Calculated properties

Crystal, Space group, Case, Theory, Result
Ir1 Ta1 Zn1, "Cmcm, #63", -, DFT (r2SCAN), G 81 GPa; Young's modulus E 217 GPa
As1 Bi3 Te6, "R3m, #160", -, r2SCAN+rVV10, net magnetic moment μ 0.0 Bohr magnetons per atom
sigma-Ta₁₁Al₄, -, (210) slab, DFT (r2SCAN), γ_surf 2.5 J/m2
As2 Ca1 Co2, "I4/mmm, #139", -, r2SCAN+rVV10, lowest formation energy of an AB + BA antisite defect pair 3.17 eV
Bi2 Ca3 Te6, "R3̄m, #166", compare: mixture, RPBE, volume V from the Hammer–Hansen–Nørskov functional (RPBE) 39.49 Å3/atom; RPBE enthalpy of formation ΔHf at 0 K -0.988 eV atom⁻¹
Ge1 Rh1 Sc1, "P6̄2m, #189", (112̄1) slab, "BEEF-vdW, on RPBE's structures", E_ads(C) from BEEF-vdW 2.35 eV; E_ads of CH₃ (BEEF-vdW) 0.15 eV; BEEF-vdW adsorption energy difference E_ads(C) − E_ads(CH₃) 2.20 eV
Ir2 Mn1, "Cmcm, #63", -, DFT (r2SCAN), largest site-resolved magnetic moment 3.35 μ_B; magnetization 0.00 T; magnitude of the spin polarization at the Fermi level 0.00 %; energy of the lowest non-ferromagnetic order relative to the ferromagnetic state -144 meV per magnetic atom
Cd1 S3 Zn2, "Cc, #9", -, TASK, theoretical smallest vertical gap minus fundamental gap at the TASK level 0.00 eV